Within transition-state theory on optB88-vdW//r2SCAN+rVV10, (cyclopentadienyl)tris(dimethylamido)hafnium adsorbed on clean Cu(111) (supercell area 0.88 nm², p_gas = 10 Pa) (remark: not checked against measurements; crowded by its periodic images) is found to have a log10(θ) at adsorption-desorption equilibrium for the intact molecule, 250 °C, reactions ignored of -8.2.

an intermediate complex in the ligand exchange MoO2F2 + BH3 → MoH(O)2F + BH2F in the gas phase (singlet, both breaking and forming bonds present) was studied in PBE0-D3(BJ)//ωB97X-D3(BJ) (remark: not checked against measurements), where its relative enthalpy at 298 K (vs. separated reactants) equals -66.7 kJ/mol.